Computed values

isolated system of one neutral silicon atom and one neutral iron atom, lowest electronic state found, relative to the separate atoms / scalar-relativistic PBE0 (remark: not checked against measurements) / interaction energy at a separation of 1.8 Å: -0.958 eV / interaction energy at a separation of 2 Å: -1.980 eV
interstitial H in amorphous In-Ga-O with an In/Ga atomic ratio of 2/1, mean over 4 sites with 2 In + 1 Ga around the hydroxyl's O / HSE (remark: a learned potential made the glass; not checked against measurements) / Em,min for one proton hop to another O, q = +1: 0.76 eV
β-Si3N4 (P63/m), interstitial H, in the lowest form on its migration path / HSE (remark: not checked against measurements) / defect relaxation volume in charge state -1 at EF = E_VBM: 4.2 Å^3 / relaxation volume at charge -1, Fermi level at the bottom of the conduction band: 2.0 Å^3
initially bare CoSi2(111), ending in a Si-Co-Si trilayer, after adsorbing 16.4 F per nm², reaction 1/2 F2(g) → F(surface), 1.10 nm² cell / rev-vdW-DF2//r²SCAN+rVV10 (remark: not checked against measurements; a rebuilt layer, which a real surface needn't reach; r2SCAN+rVV10's magnetism here may be an artefact) / average reaction energy from zero to this coverage: -3.92 eV / coverage-averaged reaction energy, 12.8 nm⁻² → this coverage: -3.63 eV
N in place of O near the interface of amorphous SiO2 atop amorphous InGaZnO4 in model 2, 6.4 Å into the amorphous InGaZnO4 from interface 1 / TASK (remark: one site in one model; a metastable level in HSE06; the glass itself may hold the carrier; the same calculation in HSE06 missed its lab check) / trap energy ET − EV for the 0/-1 transition, with respect to the a-InGaZnO4 valence band: 0.40 eV
S-site As in free-standing GaS single layer / rev-vdW-DF2 (remark: a lower bound, as the guest's own compounds aren't counted; not checked against measurements) / Ga-rich formation energy for charge state q = 0, with arsenic supplied from solid As: 0.80 eV / S-rich formation energy for charge state q = 0, with arsenic supplied from solid As: 2.08 eV
amorphous Al2O3 with 7.2 F/nm², reaction Al* + F* + Ga(NMe2)3(g) → Al(NMe2)* + GaF(NMe2)2(g) at a top Al atom (originally bonded to 2 O and 2 F), 1.11 nm² cell / rev-vdW-DF2//r²SCAN+rVV10 (remark: not checked against measurements; one patch of a glass that a learned potential made; the surface is metastable, as it has a lower form) / ligand uptake energy (negative = exothermic): 0.24 eV
bilayer of H-WSTe (S-W-Te from the bottom) on WSe2 in AbA AbA stacking, sites lettered from the bottom, anions in capitals, strained to a common lattice / optB86b-vdW (remark: not checked against measurements; sensitive to the choice of valence shells) / stacking energy relative to AbA BcB: 80.96 meV per unit cell / d_int (distance between the layers' facing atomic planes): 3.701 Å
CuAu-I ordered InGaAs2 (P-4m2), Li_i diffusion, an ordered alloy, path: the lowest for long-range travel within one plane, charge +1 / r²SCAN (remark: a rival form or path lies close; not checked against measurements) / activation volume for migration (positive when the barrier increases with pressure): 2.2 Å^3 / dE_m/dε for in-plane biaxial strain, (001) plane (ε > 0 in tension): -11 meV/% / (∂Em/∂ε)_min over orientations, uniaxial stress along [100] in the tetragonal setting, tension positive: -7 meV/% / highest slope of migration energy versus tensile strain among orientations, uniaxial stress along [100] (tetragonal axes): -3 meV/%
gaseous SbCl2, name: antimony dichloride / r²SCAN-D4//ωB97X-D3(BJ) (remark: not checked against measurements) / vertical ionization potential: 8.38 eV / adiabatic IE: 8.33 eV / electron affinity at the fixed neutral geometry: 1.50 eV
lanthanum-doped wurtzite AlN (8.33% of cation sites), (0001) film at -2% biaxial strain, one quasi-random Al44La4N48 cell / r²SCAN+rVV10 / mean net Bader charge of Al: 2.49 e / mean net Bader charge of La: 1.79 e / mean net Bader charge of N: -2.44 e
isolated system of one neutral titanium atom and one neutral rhenium atom, lowest electronic state found, classical scattering by the repulsive part of the potential, by centre-of-mass energy / scalar-relativistic PBE0 (remark: not checked against measurements) / momentum-transport cross section for collisions at 100 eV: 3.88 Å² / momentum-transport cross section for collisions at 300 eV: 2.58 Å² / momentum-transport cross section for collisions at 1000 eV: 1.50 Å² / momentum-transport cross section for collisions at 3000 eV: 0.805 Å²
Al substitution for Cu at the (101)[010] symmetric tilt GB in CuAl2 (θ phase), most stable site, one antisite atom per 0.92 nm² / r²SCAN (remark: a lower structure of the clean boundary exists) / distance from the Al antisite atom to the nearest Cu atom: 2.44 Å / nearest-neighbour Al-Al distance of the antisite atom: 2.60 Å / volume of the Voronoi cell centred on the Al antisite atom: 14.2 Å^3
Ru (0001), bare, reaction Ru(tmm)(CO)3 → C7H5O3Ru* + H* (by C-H scission; Ru(tmm)(CO)3 = tricarbonyl(trimethylenemethane)ruthenium) at a full inhibitor layer of (dimethylamino)trimethylsilane (bound by SiMe3(NMe2) → SiC5H14N* + ½ H2; 1.9 per nm²), 1.57 nm² cell, gas at 10 Pa / transition-state theory on optB88-vdW//r²SCAN+rVV10 (remark: not checked against measurements; from a constrained structure, not a true saddle; the inhibitors move aside, over an unknown barrier; the rate leaves out the wait in a deeper state, so may be far too fast; the top may be a constrained point on the way into the layer; with estimated vibrations) / common logarithm of the forward reaction rate coefficient (per second, from the adsorbed state) at 250 °C: 1.0
the aqueous cleavage of the W-O bond of WO2(OH)-OWO2OH (a cluster model of WO3) by H2PO4⁻, 3 further explicit waters, etchant at 1 mol/L, a path on which the metal first binds the new group / LC-ωPBE-D3(BJ)/SMD//B3LYP-D4 (remark: this method missed its lab check; the metal has fewer neighbors than in many solids, so may react far more easily than its film; the metal may hold too few waters; ωB97M-V's barriers on metals are below measured ones; forms with a further bridge, which can be much lower, were left out) / activation free energy at 25 °C (largest rise from the reactants or any earlier minimum): 44.0 kJ/mol / log10 of the reaction rate per bond in 1/s from the Eyring equation at 25 °C with 1 M etchant: 5.1
bare (110)-oriented tungsten surface, C atom (bonded to 3 H and N; one of 8 alike) of intact adsorbed Hf(NMe2)4, coverage 0.88 per nm² / r²SCAN on r²SCAN+rVV10 geometries (remark: at best metastable, as a reacted form is lower) / Bader charge on C in the ground state: 0.40 e / spread of the C 1s initial-state shifts across like atoms (highest minus lowest): 0.56 eV
amorphous phase of SiO2, reaction Si-O + HBr → Si-Br + H-O of one molecule with one Si-O bond, at one 1.63 Å bond picked for a low transition state, with the attacked Si bonded to 4 O, and the leaving O to 2 Si at an angle of 122° to the bond / transition-state theory on r²SCAN+rVV10 (remark: not checked against measurements; a learned potential made the glass; may be several orders of magnitude too high; rough, as the saddle's unstable mode wasn't resolved; no tunnelling or back reaction) / common logarithm of the rate constant in s⁻¹ at T = 25 °C, given a molecule neighboring the bond: -11.1 / log10 of the reaction rate per bond in s⁻¹ at 25 °C, in equilibrium with the gas at 1 bar: -11.1
gas-phase ligand-exchange reaction Rh(CH2CHCH2)(CO)2 + Al(CH3)3 → Rh(CH3)(CO)2 + Al(CH2CHCH2)(CH3)2 / PW6B95-D3(BJ)//ωB97X-D3(BJ) (remark: not checked against measurements) / enthalpy change of the reaction at 298 K: 149.1 kJ/mol
gas-phase reaction Ru(PhEt)(tBu-dad) → Ru(PhEt) + tBu-dad, PhEt: ethylbenzene, tBu-dad: 1,4-di-tert-butyl-1,4-diazabutadiene / ωB97M-V//PBE0-D3(BJ) (remark: not checked against measurements; the functionals disagree widely) / BDE_298: 311.8 kJ/mol / Gibbs energy change on reaction at 298 K and 1 bar: 239 kJ/mol / Gibbs energy change on reaction at 500 K and 1 bar: 190 kJ/mol / Gibbs energy change on reaction at 700 K and 1 bar: 143 kJ/mol
the aqueous conversion of [In(C2H5O7P2)(OH)(H2O)3]⁻ (octahedral, singlet, ligand bound by 2 phosphoryl O, protonated at alcohol O and phosphoryl O) to [In(C2H6O7P2)(OH)2(H2O)3]⁻ (pentagonal bipyramidal, singlet, ligand bound by 2 phosphoryl O, protonated at alcohol O and phosphoryl O ×2), balanced by liquid water; ligand, in any protonation state: 1-hydroxyethane-1,1-diphosphonate / LC-ωPBE-D3(BJ)/SMD//B3LYP-D4 with no outer waters (remark: not checked against measurements) / standard Gibbs energy change (ΔG°, 25 °C): 42.3 kJ/mol
Co/InSe monolayer with one upper-face Se monovacancy (one Co atom, no substrate), where it lands from above, in a periodic sheet of 63 atoms / HSE06+rVV10 on r²SCAN+rVV10 geometries / HOMO level, with the atom-side vacuum level as zero: -5.45 eV / lowest unoccupied eigenvalue aligned to the electrostatic vacuum potential on the atom's side: -4.43 eV
substitutional N at the O site in a-InGaZnO with In:Ga:Zn = 1:1:4, at an O site originally bonded to Zn at 1.94 Å, Zn at 1.99 Å, Zn at 2.01 Å, Zn at 2.02 Å, Fermi level at the conduction band minimum, against ½N2 and ½O2 / DD-PBE0 (remark: a learned potential made the glass; not checked against measurements, and a related check on crystals missed; one site in one model; may include the glass's own relaxation; includes a lasting rearrangement of the glass) / formation energy of the defect in the +1 charge state: 5.67 eV
clean monoclinic HfO2(-111), ordered monolayer of the alcohol C18H38O (R-OH → RO* + H*, R = octadecyl, H* on a surface anion), 2.29 molecules per nm², 1 per cell / rev-vdW-DF2 (remark: this kind of calculation missed its lab check) / monolayer thickness (top atom of the uncoated surface to top atom of the molecules, excluding H): 10.7 Å
anatase TiO2 with 4 Hf for Ti in 8 formula units, one quasi-random cell, stress-free, space group P21, the ideal anatase cell's axes a ≤ b, single domain at 0 K and fixed strain / GGA-PBEsol (remark: the same calculation in r2SCAN+rVV10 missed its lab check; the cell is polar, so this may be a frozen ferroelectric's response) / minimum eigenvalue of the total (electronic + ionic) dielectric tensor: 17.4 / middle eigenvalue of ε_static: 39.0 / largest eigenvalue of the static dielectric tensor: 65.3